Calculated properties

layered hexagonal (held flat) AlN with Mg on 8.33% of the cation sites and Hf on 8.33% of the cation sites, clamped to the wurtzite phase's (0001) plane at -3% biaxial strain, one quasi-random Al40Mg4Hf4N48 cell by DFT-PBEsol (remark: not checked against measurements) => ΔE vs. wurtzite film 525.1 meV per formula unit
CuCl(110) surface, ligand transfer Cl* + Si(CH3)3(NMe2) → NMe2* + SiCl(CH3)3, which hands NMe2 to a top Cu atom (originally bonded to 3 Cl), A = 1.60 nm² per surface cell by r²SCAN+rVV10 (remark: not checked against measurements; other bonds change too; the product has a lower form; the whole slab distorted, so it may not be the real surface) => reaction energy from the separated reactants to the separated products 1.29 eV, desorption energy of the gaseous reaction product 1.01 eV
a-GaZnO (Ga:Zn = 1:2), O atom (neighbours Zn at 1.94 Å (which has 3 O), Ga at 1.95 Å (4 O), Zn at 2.02 Å (4 O), Zn at 2.14 Å (5 O); 3.47 Å from the defect) at an O vacancy (charge +2; the missing O was bonded to 1 Ga and 3 Zn; nearest metals Zn at 2.3 Å, Zn at 2.4 Å, Zn at 2.7 Å, Ga at 3.0 Å and Ga at 3.5 Å) by r²SCAN ΔSCF (remark: not checked against measurements; a learned potential made the glass; without the cell's charged background, about 0.2 eV higher per unit of positive charge) => O 1s core-level shift (CLS) from the mean O binding energy in the pristine film 0.38 eV
bare Ru(0001) surface, ordered monolayer of the phosphonic acid C18H39O3P (R-PO(OH)2 → RPO3* + H2, R = octadecyl), 2-molecule cell, 4.54 molecules/nm² by rev-vdW-DF2 (remark: this kind of calculation missed its lab check) => molecular layer thickness, taken as the vertical distance from the uncoated surface's top atom to the layer's top atom, H not counted 20.5 Å
nickel monosilicide (Pnma, orthorhombic), K_Si center, Δμi ≤ 0 and vacancy E_f ≥ 0 as the only bounds on the rich limits, no limits from other compounds by optB86b-vdW on r²SCAN geometries (remark: not checked against measurements) => dissolution energy of K from bulk K (Ni-rich) 3.30 eV, dissolution energy of K from bulk K (Si-rich) 4.28 eV
reaction Ni(CH2CHCH2)(Cp)* → Ni(cyclo[CCHCHCHCH])(CH2CHCH2)* + H* on Si-terminated NiSi2(111) precovered with 15.6 Si per nm², lateral cell area: 1.15 nm² by rev-vdW-DF2 (remark: the barrier may be far too high, as the path may not begin at the reactant's lowest pose; the surface itself rearranges; the layer rearranges into a lower form than its reference) => C-H bond length in the transition state (breaking bond) 1.62 Å, TS imaginary mode frequency with a frozen slab (absolute value) 636 cm^-1, net charge on the adsorbate at the saddle point (Bader partitioning) -0.32 e, ZPE correction to Ea,fwd -0.15 eV
polar orthorhombic (Pca21) ZrO2 with La on 12.5% of the cation sites and W on 6.25% of the cation sites, stress-free, Zr26La4W2O64 SQS supercell, one configuration by DFT (LDA) (remark: not checked against measurements) => calculated Eg (counting any defect levels) 2.5 eV
a-GaZnO (Ga:Zn = 2:1), Ga atom (neighbours O at 1.89, 1.90, 2.08 and 2.12 Å; H at 1.63 Å; nearest metal Ga at 2.96 Å; 1.63 Å from the defect) at an O vacancy holding one H (charge -1; as H on metal; the missing O was bonded to 2 Ga and 1 Zn; nearest metals Ga at 1.6 Å, Zn at 1.8 Å, Ga at 3.1 Å, Zn at 3.4 Å and Ga at 3.5 Å) by LAK on r²SCAN geometries (remark: such values missed their lab check; a learned potential made the glass; metals trap two of the electrons) => nuclear quadrupole coupling constant C_Q of ⁷¹Ga -23.8 MHz, ηQ 0.38
monoclinic gallia, Al_Ga–V_O pair, O site with 3 Ga neighbours at a mean 1.91 Å and Ga site with 6 O neighbours at a mean 2.00 Å, magnetic moment 1 μ_B at q = +1 and 0 μ_B at q = 0, metastable configuration at q = 0 by DD-r²SCAN (remark: one charge is never the lowest (negative U); the pair isn't bound at some charges) => ε(+/0) − Ev 3.65 eV, Ec − ε(+/0) 1.89 eV
monoclinic hafnium dioxide (P21/c, monoclinic), S_O–S_O pair, charge +1, spin 1/2, on the O site with 3 Hf at a mean 2.08 Å and the O site with 3 Hf at a mean 2.08 Å, about C1 symmetry, nucleus: S with 4 Hf at 2.40 to 3.08 Å and 1 S at 2.54 Å, part of the defect, 2.54 Å from the atom with the most spin by PBEsol on HSE06 geometries (remark: this charge is never the stable one; the isotropic part lacks core polarization) => A_iso(³³S) 78.5 MHz, b(³³S) [A∥ = a + 2b] 27.2 MHz
reaction Zr(CH3O)(MeCp)(CH3)* → Zr(MeCp)(CH3)* + CH3O* on Si-terminated ZrSi2(021) (axes c < a < b) by r²SCAN+rVV10//rev-vdW-DF2 (remark: the same calculation in rev-vdW-DF2 missed its lab check) => transition-state energy relative to the adsorbed reactant 0.77 eV
gas-phase dissociative ionization e⁻ + guan → (CH3)2CHNCNCH(CH3)2 + NMe2⁺ (rearranged) + 2 e⁻, parent molecule: the neutral radical of the N,N'-diisopropyl-2-dimethylamidoguanidinato ligand by B2GP-PLYP-D3(BJ)//ωB97X-D3(BJ) (remark: not checked against measurements) => thermochemical threshold at 0 K 6.29 eV
adsorbed AlH(CH3) on Al-terminated Al3Ti(110) carrying 8.6 pre-adsorbed Br per nm², lateral cell area: 1.4 nm² by rev-vdW-DF2 (remark: the surface itself rearranges; the layer rearranges into a lower form than its reference; an adsorbed state may be short-lived; the layer has a lower arrangement that the search missed; may include a further rebuilding of the surface) => closest H(ads)–Ti(surf) contact 1.99 Å, Al–C bond length in the adsorbate 1.97 Å, C–H bond length in the adsorbate 1.10 Å, Al–H bond length in the adsorbate 1.89 Å
a free-standing (100) film of 6 cation layers cut from polar orthorhombic (Pca21) ZrO2, polar axis c, 1×2 cell, bare, doped with 1 Mg for Zr and 1 O vacancy per 51 Å² cell, dopants in the outermost cation layer by r²SCAN+rVV10 (remark: not checked against measurements; the doped film is only metastable; the k-mesh can miss a band edge) => IP (surface near the dopants) 7.53 eV, ionization energy at the surface far from the dopants 7.53 eV, EEA at the dopant-side face 3.57 eV, electron affinity (EA) at the face farther from the dopants 3.57 eV, calculated Eg (counting any surface states) 4.0 eV
amorphous InGaZnO4 surface model (OH coverage = 6.9 nm⁻²), gain peak (mostly the O-H stretch of hydrogen-bonded OH bonded to Al and In) in the infrared difference spectrum (after less before, reacting groups only, field normal to the surface, 20 cm-1 line width) of the step O-AlCl2* + H2O → O-AlCl(OH)* + HCl (earlier: AlCl3 monomer binds at O-H and loses Cl as HCl), A_cell = 1.2 nm² by r²SCAN+rVV10 (remark: such values missed their lab check in r2SCAN+rVV10; one small patch, and a learned potential made the glass; noisy force constants; the product may have lower forms) => harmonic vibrational wavenumber ν̃ 3307 cm^-1
aqueous acid hydrolysis with H3O⁺ of the Ga–O bond of Ga(OH)2(H2O)–OSi(OH)3 (cluster model of Ga silicate), 3 extra explicit H2O, [etchant] = 1 M, hydrolysis pathway by r²SCAN-D4/SMD//B3LYP-D4 (remark: this method missed its lab check; the change with temperature is unreliable; the metal has fewer neighbors than in many solids, so may react far more easily than its film; the metal may hold too few waters; ωB97M-V's barriers on metals are below measured ones; forms with a further bridge, which can be much lower, were left out) => log10 of the pseudo-first-order Eyring rate constant per bond in s⁻¹ at 80 °C and 1 mol/L etchant 8.1
zinc-blende GaP (F-43m), Te on P's site next to a vacancy of Ga, charge +1, spin 3/2, about C3v symmetry, nucleus: P with 4 Ga at 2.35 to 2.38 Å, 6.68 Å from the atom with the most spin, mean of 3 alike by DFT-HSE06 (remark: the ground state is unsure; the isotropic part lacks core polarization) => ³¹P A-tensor principal component of least magnitude 3.17 MHz, intermediate-magnitude principal value of the ³¹P hyperfine tensor 3.32 MHz, largest-magnitude principal value of the ³¹P hyperfine tensor 7.95 MHz
B-niobia (C2/c, monoclinic), Re_Nb center by G₀W₀@r²SCAN + r²SCAN relaxation energies (remark: spin-orbit coupling matters here, and is left out; less sure for a partly filled d or f shell; the host's gap is unsure; not converged with the cell's size; not checked against measurements) => ε(2+/+) − Ev 2.55 eV
F-precovered (15.4 atoms/nm²), Si-terminated C54-TiSi2(111) with adsorbed SiH3Cl, lateral cell area: 1.36 nm² by RPBE//rev-vdW-DF2 (remark: the same calculation in rev-vdW-DF2 missed its lab check on clean surfaces; the surface itself rearranges; the layer rearranges into a lower form than its reference; a pose with a barely broken bond is lower; an adsorbed state may be short-lived; the layer has a lower arrangement that the search missed; may include a further rebuilding of the surface) => E_ads − E_ads(clean surface), positive if weaker -0.05 eV
rutile germanium oxide (P42/mnm, tetragonal), As_Ge–As_Ge pair, defect charge of 0 by DFT-r2SCAN (remark: such values missed their lab check) => mean initial-state O 1s binding energy shift of 2 atoms at 1.3 Å from the defect centre, relative to the pristine crystal -0.15 eV, mean initial-state O 1s binding energy shift of 2 atoms at 2.4 Å from the defect centre, relative to the pristine crystal 0.29 eV, mean initial-state O 1s binding energy shift of 2 atoms at 2.5 Å from the defect centre, relative to the pristine crystal -0.23 eV, mean initial-state O 1s binding energy shift of 2 atoms at 3.1 Å from the defect centre, relative to the pristine crystal 0.46 eV, mean initial-state O 1s binding energy shift of 2 atoms at 3.2 Å from the defect centre, relative to the pristine crystal -0.16 eV, mean initial-state O 1s binding energy shift of 2 atoms at 3.6 Å from the defect centre, relative to the pristine crystal 0.09 eV
oxygen vacancy in amorphous indium–aluminum oxide (In:Al atomic ratio 2:1), averaged over 4 O sites, each coordinated by 4 In by DFT-HSE06 (remark: a learned potential made the glass; not checked against measurements) => lowest one-hop vacancy diffusion barrier, q = +2 0.54 eV
Hf0.5Zr0.5O2 in the tetragonal P42/nmc structure with Al replacing 6.25% of the cations and H replacing 3.12% of the anions, stress-free, Hf15Zr15Al2O62H2 SQS supercell, one configuration by DFT-HSE06 (remark: not checked against measurements; the tetragonal cell is distorted, and is tetragonal only on average; the cell is held, and may deform if free) => direction-averaged optical permittivity 4.47
gas-phase ion-pair formation e⁻ + Rh(NMe2) → Rh⁻ + NMe2⁺ (rearranged) + e⁻ by r²SCAN-D4//ωB97X-D3(BJ) (remark: not checked against measurements; an atom's spin-orbit lowering may be too small) => thermochemical threshold at 0 K 7.23 eV
wurtzite-phase Al0.67Sc0.33N(0001) layer between two molybdenum (110) contacts held at the same potential, 8 cation planes thick, ordered alloy with zigzag chains of the rarer cation, bcc Mo strained to fit the film, abrupt single-domain model, with Al in place of the metal of the electrode's first plane at its top interface, polarized toward the top interface by LDA on r²SCAN+rVV10 geometries (remark: not checked against measurements; an electrode reconstructed) => Ez in the film (+z along the out-of-plane polarization) 1.4 MV/cm
clean Ge(111)-2×2 with adatoms, reaction SiH3Cl(g) → SiH2Cl* + H* (dissociative adsorption; SiH2Cl goes to the Ge rest atom and H to the Ge adatom) at an adatom and the nearest rest atom (bare Ge and bare Ge), 1.66 nm² cell by r²SCAN+rVV10 (remark: this method missed its lab check on barriers) => activation barrier from the adsorbed state 0.67 eV, ETS − E(separated reactants) 0.33 eV, reverse activation energy 0.49 eV, Ea,overall (largest energy increase from any state to a later one) 0.67 eV
α-cristobalite SiO2(101) with 4.9 single silanols per nm², etch step (*O)2GeF2 + HF(g) + H2O(g) → (*O)GeF3 + *OH + H2O(g) (HF breaking the Ge-O back bond, with H2O as the proton's relay; once the site has reacted with 1 HF; Ge in place of the reacting Si atom), 1.63 nm² cell by transition-state theory on HSE06-D3(BJ)//r²SCAN+rVV10 with a ωB97M-V cluster correction (remark: r2SCAN+rVV10 missed its lab check on barriers; the products lie above the transition state; the saddle may be that of another motion) => log10(k/s⁻¹) for barrier crossing from the adsorbed state at 25 °C -2.7, log10(k/s⁻¹) for barrier crossing from the adsorbed state at 250 °C 4.0, log10(k/s⁻¹) for barrier crossing from the adsorbed state at 600 °C 7.6
bimolecular gas-phase exchange SnCl2 + In(CH3)3 → Sn(CH3)Cl + In(CH3)2Cl by PW6B95-D3(BJ)//ωB97X-D3(BJ) (remark: not checked against measurements) => ΔH of reaction at 298 K -4.3 kJ/mol
wurtzite-phase Al0.67Sc0.33N (0001) layer between two grounded Ti-terminated TiN (111) contacts, 8 cation planes thick, ordered alloy with zigzag chains of the rarer cation, rock-salt TiN strained to fit the film, abrupt single-domain model, with Ta in place of the metal of the electrode's first plane at its top interface by PBEsol on r²SCAN+rVV10 geometries (remark: not checked against measurements; the electrode is strained by up to 5.6%; an electrode reconstructed) => ΦBn(P↑) − ΦBn(P↓), averaged over both interfaces -0.07 eV, net energy change on reversing the polarization from down to up -0.76 J/m^2
atomic hydrogen adsorbed on the Ir(111) surface at a cyclopentadienyl precoverage of 2.5 nm⁻², lateral cell area: 1.61 nm² by r²SCAN+rVV10//rev-vdW-DF2 (remark: the same calculation in rev-vdW-DF2 missed its lab check on clean surfaces) => formation energy w.r.t. H2 gas -0.59 eV
O vacancy near the interface of m-HfO2(001) on a-SiO2, 2.6 Å into the monoclinic HfO2 from interface 2, total charge +1, reaction: H in the O vacancy → the vacancy + H on a nearby anion by HISS + transition-state theory with a kT/h prefactor (remark: one path at one site in one model; not checked against measurements) => lg(kf/s⁻¹), ZPE-corrected, at 125 °C -33.7, lg(kf/s⁻¹), ZPE-corrected, at 400 °C -14.4, log10 of the ZPE-corrected reverse rate constant in s⁻¹ at 125 °C 7.7, log10 of the ZPE-corrected reverse rate constant in s⁻¹ at 400 °C 10.0
gas-phase ion-pair formation e⁻ + SeMePh → SeMe⁻ + Ph⁺ + e⁻ by ωB97M-V//ωB97X-D3(BJ) (remark: not checked against measurements) => thermochemical threshold at 0 K 9.53 eV
amorphous In-Zn oxide (In:Zn = 1:5), Zn atom (bonded to 4 O; 3.66 Å from the defect) (the lower in coupling of 2 such) at an O vacancy holding one H (charge -1; as H on metal; the missing O was bonded to 1 In and 3 Zn; nearest metals Zn at 1.9 Å, Zn at 2.0 Å, Zn at 2.1 Å, In at 2.6 Å and Zn at 3.1 Å) by DFT-r2SCAN (remark: such values missed their lab check; a learned potential made the glass; metals trap two of the electrons, and in HSE06 such forms are almost never as stable as charge +1) => ⁶⁷Zn quadrupolar coupling constant C_Q -33.7 MHz, ηQ 0.15